First-principles data

aqueous cleavage of the Si-O bond of Si(OPO(OH)2)(OSiH3)2-OSiH3 (a cluster model of SiO2) by HF2⁻, plus 3 explicit H2O, etchant conc. 1 M, proceeding associatively / ωB97M-V/C-PCM//B3LYP-D4 (remark: this method missed its lab check) / ΔG of the reactant complex vs. separated reactants (25 °C) -17.6 kJ/mol / relative Gibbs energy of TS1 (Si-F bond forming and H transfer, 25 °C, separated reactants taken as zero) 12.6 kJ/mol / free energy of intermediate 1 (adduct) at 25 °C with respect to the separated reactants 8.6 kJ/mol / Gibbs free energy of TS2 (2 H transfers) relative to the separated reactants at 25 °C 10.6 kJ/mol / relative free energy at 25 °C of the adduct formed as the second intermediate, with the sum of the isolated reactants set to zero 9.6 kJ/mol / Gibbs free energy of TS3 (Si-O bond cleavage) relative to the separated reactants at 25 °C 10.5 kJ/mol
amorphous In-Ga-Zn oxide (In:Ga:Zn = 1:3:2), Ga atom (bonded to 4 O; 2.53 Å from the defect) at an O vacancy (charge +2; the missing O was bonded to 1 In, 1 Ga and 1 Zn; nearest metals In at 2.2 Å, Ga at 2.5 Å, Zn at 2.7 Å, Zn at 3.0 Å and Ga at 3.8 Å) / HSE06 on r2SCAN geometries (remark: such values missed their lab check; a learned potential made the glass; includes a lasting rearrangement of the glass; the sign means little, as η is near 1) / C_Q (e²qQ/h) of ⁷¹Ga 19.9 MHz
one Mo atom on free-standing monolayer 1H-MoS2 with O in place of both S atoms of one column, where it lands, in a periodic sheet of 81 atoms / r2SCAN+rVV10 / HOMO energy relative to the vacuum level on the atom's side -4.88 eV / LUMO energy relative to the vacuum level on the atom's side -4.16 eV
amorphous SiO2 with 4.1 OH per nm², reaction O-[C3H9Si]* + Ir(acac)3 → O-Ir(acac)2* + [C3H9Si]acac (Ir(acac)3 = tris(acetylacetonato)iridium) at a full inhibitor layer of (dimethylamino)trimethylsilane (bound by SiMe3(NMe2) + H* → SiC3H9* + C2H7N; 2.8 per nm²), less one molecule per cell,, 1.45 nm² cell / HSE06-D3(BJ)//r2SCAN+rVV10 (remark: not checked against measurements; a higher saddle may lie on the way; one patch of a glass that a learned potential made; the slab has a lower form) / transition-state energy relative to the separated reactants 2.42 eV / transition-state energy relative to the adsorbed state 3.32 eV
Pca2₁ Hf0.5Zr0.5O2 with 6.25% Yb on cation sites, compensated by vacancies on 1.56% of O sites, stress-free cell, one SQS of composition Hf15Zr15Yb2O63, uniform +P to -P reversal, polar ↔ spacer layers / DFT-PBEsol (remark: the same calculation in r2SCAN+rVV10 missed its lab check; real films switch at far lower fields) / Ec,int from the path's maximum slope, forward direction 10.2 MV/cm / Ec (intrinsic, max. path slope, backward) 9.5 MV/cm
Rh(111) (clean surface), C atom (bonded to 3 H and N; one of 6 alike) of intact adsorbed SiH(NMe2)3, adsorption density 1.01 nm⁻² / RPBE ΔSCF on r2SCAN+rVV10 geometries (remark: its lab check passed, but had no case like this; partly dissociated, with a bond stretched by over 18%; at best metastable, as a reacted form is lower) / binding energy Eb of the carbon 1s level with respect to the Fermi energy after calibration to one experimental line 284.90 eV
near-interface Si dangling bond with three C back-bonds at Al2O3/4H-SiC(0001), 0.9 Å into the 4H-SiC from interface 1, the Si face, (0001), of 4H-SiC against Al2O3, total charge 0, reaction: Si• + H2 → Si-H + H / LC-ωPBE (remark: one path at one site in one model; the end was held apart, and is no minimum; a doubtful saddle; no saddle lies above both ends; the same calculation in HSE06 missed its lab check) / reverse reaction barrier 0.00 eV
antipolar o-ZrO2 (Pbca) containing 6.25 cation% Ce in successively filled adjacent cation layers perpendicular to [010] of the polar phase, no external stress, supercell composition Zr30Ce2O64 / r2SCAN+rVV10 / smallest pseudocubic lattice constant 5.061 Å / middle pseudocubic lattice parameter 5.106 Å / largest of the three pseudocubic cell lengths 5.279 Å
neutral Nb atom interacting with a neutral Os atom in vacuum, ΔE = E_pair − ΣE_atom, lowest electronic state identified / scalar-relativistic Hartree-Fock (remark: not checked against measurements; lacks spin-orbit coupling, which matters here) / interaction energy ΔE_int at 1.1 Å 137.5 eV / interaction energy ΔE_int at 1.2 Å 82.94 eV / interaction energy ΔE_int at 1.3 Å 49.76 eV / interaction energy ΔE_int at 1.4 Å 29.54 eV / interaction energy ΔE_int at 1.5 Å 17.46 eV / interaction energy ΔE_int at 1.6 Å 10.33 eV
third transition state in the aqueous cleavage of the B-O bond of B(OH)2-OSi(OH)3 (a cluster model of borosilicate glass) by HF with H3O⁺, 3 further explicit waters, etchant at 1 mol/L, its parts already together, associative path; at this point: B-O breaks and 2 H transfers / ωB97M-V/SMD//B3LYP-D4 / B(central)–O(leaving) Wiberg index 0.28 / IAO net charge q(B) of the central atom 1.00 e / IAO charge on the leaving O -0.84 e
InGaZnO4 (amorphous, low density, 4.75 g/cm³), In atom (with a share of the trapped electrons; neighbours O at 2.11, 2.13 and 2.21 Å; nearest metal Zn at 2.53 Å; 1.99 Å from the defect) at an O vacancy (charge 0; the missing O was bonded to 1 In and 2 Zn; nearest metals In at 2.0 Å, Zn at 2.2 Å, Zn at 2.6 Å, Ga at 3.1 Å and Ga at 3.3 Å) / HSE06 on r2SCAN geometries (remark: such values missed their lab check, which had only other elements; a learned potential made the glass; includes a lasting rearrangement of the glass; the sign means little, as η is near 1) / ¹¹⁵In quadrupolar coupling constant C_Q -471 MHz / electric field gradient asymmetry parameter 0.89
single Sr adatom on a free-standing h-BN monolayer containing a single B vacancy, as-landed position, N_sheet = 71 with PBC / r2SCAN+rVV10 / HOMO energy relative to the vacuum level on the atom's side -4.12 eV / LUMO energy relative to the vacuum level on the atom's side -3.56 eV
aqueous cleavage of the Si-Si bond of SiH2(OH)-SiH2BH3⁻ (a cluster model of boron-doped silicon) by OH⁻, plus 3 explicit H2O, etchant conc. 1 M, proceeding associatively / r2SCAN-D4/SMD//B3LYP-D4 (remark: this method missed its lab check; continuum solvation is poor at so high a charge; B3LYP-D4 and ωB97M-V disagree, so the saddle may be misplaced) / activation free energy at 25 °C (largest rise from the reactants or any earlier minimum) 93.9 kJ/mol / log10(k_Eyring/s⁻¹) per bond at 25 °C with 1 mol/L etchant -3.7
gaseous Nb(C8H5F3NO)(OiPr)4 (C8H5F3NO has SMILES [O-]C(=Cc1ccccn1)C(F)(F)F), from the crystal with space group P21/c, 4 formula units per primitive cell / rev-vdW-DF2 / permanent electric dipole moment (μ) 4.49 D / average Nb–O bond length 1.950 Å / average Nb–N bond length 2.377 Å
Si(100)-(2×1), with one Cl on each dimer atom, etch step (*Si)2SiCl2 + HF(g) → (*Si)SiCl2F + *SiH (HF breaking the Si-Si back bond; once the site has reacted with 1 Cl2), 1.18 nm² cell / r2SCAN+rVV10 (remark: includes the strain of a crowded layer) / Si-F distance at the transition state (a bond that the reaction forms) 1.93 Å / Si-H distance at the transition state (a bond that the reaction forms) 2.08 Å / scissile F–H bond length in the transition structure 1.02 Å / TS bond distance of the Si–Si bond cleaved in the reaction 3.06 Å / TS imaginary frequency (lower bound) 374 1/cm
titanium-doped HfO2 in the polar Pca2_1 phase, Ti on 6.25% of cation sites, Hf30Ti2O64 SQS (one configuration), (111) film strained biaxially by 0%, collective polarization reversal, o-t-o path / DFT (r2SCAN) (remark: not checked against measurements; the tetragonal structure is distorted) / energy barrier for polarization reversal 76.1 meV per formula unit / energy of the switched state relative to the initial state, with the dopant sites unchanged 2.1 meV per formula unit / half the switched polarization along c 51.4 μC/cm2
GaN (gallium mononitride), substitutional Ti impurity at the Ga site, charge +1, atom: N with 1 Ti at 1.93 Å and 3 Ga at 1.99 Å, 1.9 Å from the defect / DFT (r2SCAN) / N Bader charge q (ground state) -1.60 e / change in N Bader charge relative to the perfect crystal 0.01 e
bare (100) face of W, one impact of a neutral 25 eV He atom, incident along the normal, on a line that passes 0.53 Å from W at the top and 1.73 Å from W 1.5 Å below the top, slab at 0 K, at the moment of the greatest force on the projectile / DFT (r2SCAN) (remark: not checked against measurements; one trajectory, not a mean) / potential energy change ΔE_pot from the resting slab and far-off projectile 19.11 eV
gaseous GeH2(PMe3), name: dihydrido(trimethylphosphine)germanium / r2SCAN-D4//ωB97X-D3(BJ) (remark: not checked against measurements) / vertical ionisation energy (VIE) 7.49 eV / adiabatic ionization potential 6.74 eV
Ni(CO)4/NiSi2(111) (Si-terminated) / rev-vdW-DF2 (remark: this method missed its lab check on binding energies) / harmonic Gibbs free energy of adsorption at 10 Pa and 200 °C 0.84 eV / harmonic Gibbs free energy of adsorption at 10 Pa and 300 °C 1.07 eV / harmonic Gibbs free energy of adsorption at 10 Pa and 400 °C 1.31 eV
reactant complex of the gas-phase oxidative addition Rh(acac) + NH3 → RhH(acac)(NH2), triplet; acac: acetylacetonate / ωB97M-V//ωB97X-D3(BJ) (remark: not checked against measurements; a ground state's spin is unsure) / ΔH_298 with respect to the isolated reactants -105.9 kJ/mol
reaction Ti(CH3)(Cp)* → Ti(CH3)* + (Cp)* on Si-terminated TiSi(210) (axes b < c < a) / r2SCAN+rVV10//rev-vdW-DF2 (remark: the same calculation in rev-vdW-DF2 missed its lab check; the saddle has no imaginary mode on a rigid slab; DFT didn't follow the whole path) / Ea from the adsorbed reactant 1.85 eV
reaction BBr3(g) + e⁻ → BBr2⁺(g) + Br(g) + 2e⁻ / B2GP-PLYP-D3(BJ)//ωB97X-D3(BJ) (remark: not checked against measurements) / thermodynamic threshold (T = 0 K) 11.26 eV
OH-terminated amorphous HfO2 (6.7 OH nm⁻²), reaction O-H* + HfCp(NMe2)3 → O-Hf(C5H5)(NMe2)2* + HNMe2 (HfCp(NMe2)3 = (cyclopentadienyl)tris(dimethylamido)hafnium) at a full inhibitor layer of methanethiol (bound by MeSH + OH* → CH3S* + H2O; 3.3 per nm²), less one molecule per cell,, 1.19 nm² supercell, gas pressure 10 Pa / transition-state theory on optB88-vdW//r2SCAN+rVV10 (remark: not checked against measurements; one patch of a glass that a learned potential made; with estimated vibrations) / Arrhenius activation energy of the reaction from the adsorbed state at 250 °C 0.45 eV / log10 of the rate constant from the adsorbed state in s⁻¹ at 250 °C 6.1 / log10 of the reaction probability per surface collision at 250 °C -0.4
wurtzite Al0.67Sc0.33N:Ge with 6.25% cation-site substitution and 2.08% of cation sites vacant for charge compensation, fully relaxed, single Al28Sc16Ge3N48 SQS, single domain / hybrid DFT (HSE06) (remark: not checked against measurements) / stiffness coefficient C11 298 GPa / stiffness coefficient C12 140 GPa / stiffness coefficient C13 122 GPa / stiffness coefficient C33 200 GPa / stiffness coefficient C44 98 GPa
tetragonal (P42/nmc) HfO2 with B on 6.25% of the cation sites and compensating vacancies on 1.56% of the O sites, stress-free, one quasi-random Hf30B2O63 cell / hybrid DFT (HSE06) (remark: not checked against measurements; the tetragonal cell is distorted, and is tetragonal only on average) / calculated band gap (counting any defect levels) 5.94 eV
solid Hf(C13H14Si)(NMe2)2 (C13H14Si has SMILES c1c[cH-]c([Si]2(c3cc[cH-]c3)CCC2)c1), molecular crystal, SG P-1, 2 f.u./primitive cell, hypothetical packing modeled on the Zr analog / rev-vdW-DF2 (remark: this method missed its lab check on differences between like compounds; this functional's sublimation energies depend on the pseudopotentials) / vibrationless sublimation energy Δ_subE at 0 K 128.1 kJ/mol / subl. enthalpy (298 K, ΔE_static − 2RT approximation) 123.1 kJ/mol / static sublimation energy without molecular relaxation 132.3 kJ/mol / intramolecular energy change on going from the crystal conformation to the relaxed gas-phase conformation -4.2 kJ/mol
gas-phase dissociative electron attachment e⁻ + HfCl3(NEtMe) → HfCl3 + NEtMe⁻ / PBE0-D3(BJ)//ωB97X-D3(BJ) (remark: not checked against measurements) / thermodynamic threshold (T = 0 K) 3.62 eV
gas-phase reaction Al(CH3CH(CH2)CH3)Cl2 → Al(CH3CHCH2)Cl2 + CH3 / a collision-limit estimate on CCSD(T)//PBE0-D3(BJ) with Lindemann falloff (remark: not checked against measurements) / upper-limit log10 k (k in s⁻¹) at 300 °C with 100 Pa of N2 as bath gas -11.2
the 180° domain wall on (11-20) in wurtzite Al0.167Ga0.833N, the armchair inversion boundary, one random arrangement of 240 sites / r2SCAN+rVV10 / mean Al bond length in the bulk-like region of a domain 1.893 Å / mean Ga bond length in the bulk-like region of a domain 1.943 Å / mean Al bond length at the domain wall 1.886 Å / mean Ga bond length at the domain wall 1.937 Å
amorphous In-Ga-Zn oxide (In:Ga:Zn = 4:2:3), O atom (bonded to 4 In; 2.43 Å from the defect) at an O vacancy holding one H (charge -1; as H on metal; the missing O was bonded to 3 In; nearest metals In at 1.4 Å, In at 2.1 Å, In at 2.3 Å, Zn at 2.9 Å and Zn at 3.3 Å) / DFT (r2SCAN) (remark: such values missed their lab check; a learned potential made the glass; it may ionize in a larger cell; metals trap two of the electrons, and in HSE06 such forms are almost never as stable as charge +1) / electric quadrupole coupling constant C_Q of the O-17 nucleus 3.49 MHz / electric field gradient asymmetry parameter 0.73
N at the Rh/TiN coincidence interface (Rh(111) ∥ TiN(111), N-terminated), solute replacing the most compressed Rh atom, one per 1.00 nm², 16:13 surface-cell coincidence, 13.9° rotation, strain on TiN -0.4% and -0.4% / DFT (r2SCAN) (remark: not checked against measurements; an idealized interface, with no sites tried inside the TiN; the solute relaxes over 1 Å off that site) / impurity segregation energy, bulk Rh interstitial site as zero (negative = exothermic segregation) 0.02 eV